Simulation summary

1. Sc2ZrAl6 (P6/mmm), Ta substituting for Zr, 1 in 6: MACE-MPA-0 (machine-learned potential) ΔE$_{sub}$ 1.42 eV
2. Al$_5$CuZr$_2$ (Pbam), $\mathrm{Ta_{Zr}}$, substitution level 1/8: HSE D(E) averaged from about 0.4 eV below to about 0.4 eV above E$_F$ 0.214 states/eV per atom